Computed values

Within LDA (VWN), Pb substituting for Ag in PtAg in Pmmn (1 in 16) is found to have a density of states within about 0.4 eV of the Fermi energy of 0.464 states/eV per atom.
Within r2SCAN, a film with its surfaces parallel to the (100) planes of CaCo2Si2 (around 10 angstroms thick, outermost cobalt swapped out for nickel) is found to have a vacuum work function of 4.1 eV.
Within PBEsol, the (110) SrAg3Ga2 surface in C2/m (12.4 Å thin film) is found to have a vacuum work function of 3.4 eV.
Within r2SCAN, the (10-10) Ti3Co2Au3 surface in P-62m (17.6 Å thin film) is found to have a vacuum work function of 4.1 eV.